DFT results

Q: What does DFT (PBE) give for LaMn2Ge2 (I4/mmm) (AFM stacking of FM (001) layers)?
A: The magnetic moment is 0.00 μB per atom.
As measured, LaMn2Ge2 (ThCr2Si2 type, I4/mmm) has a saturation moment per atom of 0.6 μB (powder, 4.2 K, at 20 kOe, Faraday method).

Task: estimate the r2SCAN meta-GGA result for Na2PdCrF7 (Imma).
Answer: magnetic moment 0.22 μB per atom

Task: estimate the LAK result for Ti4CrC5 (R-3m) (-1% biaxial strain in the (0001) plane).
Answer: magnetic moment 0.16 μB per atom

Task: estimate the MS2 result for CrFeHgZn (P4mm) (at a pressure of 2 GPa) (remark: not the ground state).
Answer: magnetic moment 1.45 μB per atom

Q: What does PBE+U give for Ag5FeF8 (R-3m)?
A: The magnetic moment is 0.36 μB per atom.

Task: estimate the RPBE result for FeGe3SeSTe2 (Pm) (remark: not the ground state).
Answer: magnetic moment 0.50 μB per atom

Task: estimate the DFT (PBEsol) result for Nb3Co3Ge2Si (P-62m) (remark: doubtful).
Answer: magnetic moment 0.16 μB per atom

Q: What does revPBE give for Fe5Pt3Ni2 (P4/mmm) ((100) plane strained biaxially by -4.5%)?
A: The magnetic moment is 1.62 μB per atom.

Task: estimate the WC result for Ru4CoPtNi2 (P4/mmm).
Answer: magnetic moment 0.31 μB per atom

Q: What does DFT (PBE) give for CrAl2N3 (Pmmn) (fixed TiAl2N3 cell)?
A: The magnetic moment is 0.49 μB per atom.

Task: estimate the DFT (PBE) result for Pb2NiWO6 (I4/m).
Answer: magnetic moment 0.20 μB per atom

Q: What does r2SCAN meta-GGA give for Mn5Pt2Pd3 (P2/m)?
A: The magnetic moment is 2.29 μB per atom.

Task: estimate the HSE06 hybrid DFT result for a sheet of CrTe2.
Answer: magnetic moment 0.82 μB per atom

Task: estimate the DFT (PBEsol) result for Li2NiAlO4 (C2/m) ((001) plane strained biaxially by -3%).
Answer: magnetic moment 0.12 μB per atom

Q: What does DFT-LDA give for CrTaTe4 (P2/m) (ferromagnetically ordered)?
A: The magnetic moment is 0.00 μB per atom.

Q: What does r2SCAN meta-GGA give for KCuVN2 (P-4m2) ((001) plane strained biaxially by -1%) (remark: doubtful)?
A: The magnetic moment is 0.20 μB per atom.